HSE gives a Si dangling bond (backed by three O) with added NH2 near the interface of SiO2 on the polar faces of 4H-SiC (4.6 Å into the amorphous SiO2 from interface 1, the Si face, (0001), of 4H-SiC against SiO2) (remark: one site in one model; the site was built around H, so may be tight; a lower structure may be missing; not checked against measurements) a NH2 binding energy (positive = bound) vs. the free radical, charge state 0 before and after of 4.86 eV, a binding energy (positive if bound) relative to a free NH2 radical (Fermi level at the VBM of 4H-SiC) of 2.79 eV, a binding energy (positive if bound) relative to a free NH2 radical (Fermi level at mid-gap of 4H-SiC) of 4.36 eV and a binding energy (positive if bound) relative to a free NH2 radical (Fermi level at the CBM of 4H-SiC) of 4.83 eV.